We ran r2SCAN on orthorhombic intermetallic Co3Rh5 [Cmmm] and found that its plasma energy is 5.58 eV, its Fermi velocity vF (rms) is 4.02 ×10⁵ m/s, its ρλ is 7.22 ×10⁻¹⁶ Ω m², its lowest free-carrier plasma energy is 5.18 eV, its largest intraband plasma frequency is 5.81 eV and its product of resistivity and electron mean free path along the most favourable axis is 6.81 ×10⁻¹⁶ Ω m². We ran r2SCAN+rVV10 on Ca2AuBi [P4/mmm] and found that its plasma energy is 6.02 eV, its Fermi velocity vF (rms) is 9.95 ×10⁵ m/s, its ρλ is 14.0 ×10⁻¹⁶ Ω m², its lowest free-carrier plasma energy is 2.97 eV, its largest intraband plasma frequency is 7.06 eV and its product of resistivity and electron mean free path along the most favourable axis is 10.3 ×10⁻¹⁶ Ω m².